First-principles data

PET-MAD-S 1.6 (machine-learned potential) predicts that Ba3Al4(1 0 0) in Immm, No. 71 (t_film = 11.4 Å) has a surface energy of 0.71 J/m^2.
SOGGA predicts that Sr3Au2Sn(1 0 1) in P4/mmm, No. 123 (t_film = 14.4 Å) (remark: doubtful: it includes the strain energy of another functional's geometry) has a surface energy of 0.82 J/m^2.
EAM (force field) gives the (110) surface of AgCu5 in P4/mmm (7.5 Å film) a surface energy of 1.21 J/m^2.
r2SCAN predicts that Au4Ag3Sn2(1 1 0) in C2/m, No. 12 (t_film = 7.7 Å) has a surface energy of 0.73 J/m^2.
vdW-DF-cx gives the (10-11) surface of La2Y3 in R-3m (9.3 Å film) (remark: doubtful: it includes the strain energy of another functional's geometry) a surface energy of 1.18 J/m^2.
LDA predicts that K2HF(10-10) in R-3m, No. 166 (t_film = 6.7 Å) (remark: doubtful: it includes the strain energy of another functional's geometry) has a surface energy of 0.53 J/m^2.
BLYP gives RbCrSe2(11-20) in R3m, No. 160 (t_film = 3.8 Å) (remark: doubtful: it includes the strain energy of another functional's geometry) a surface energy of 0.05 J/m^2.
HSE06 predicts that Sr2Pt2Al3(0 0 1) in C2/m, No. 12 (t_film = 6.5 Å) (remark: doubtful: it includes the strain energy of another functional's geometry) has a surface energy of 1.18 J/m^2.